First-principles data

At the r2SCAN level, a Zn atom (bonded to 3 O; to 4 O without the defect; 1.85 Å from the defect) at an O vacancy with one H 2.7 Å away (charge -1; as H on metal; the missing O was bonded to 2 In and 2 Zn; the metals nearest to the vacant site are In at 1.7 Å, Zn at 1.9 Å, In at 2.0 Å, Zn at 2.7 Å and Ga at 3.6 Å) in non-crystalline In–Ga–Zn oxide with [In]:[Ga]:[Zn] = 5:1:6 (remark: not checked against measurements; a learned potential made the glass; it may ionize in a larger cell; metals trap two of the electrons, and in HSE06 such forms are almost never as stable as charge +1; without the cell's charged background, about 0.2 eV higher per unit of positive charge; with the core hole its sign may differ) shows an initial-state contribution to the Zn 1s binding energy shift from the average over Zn atoms in the defect-free film of 0.50 eV and an initial-state zinc 1s core-electron binding energy minus that of the same atom without the defect of 0.58 eV.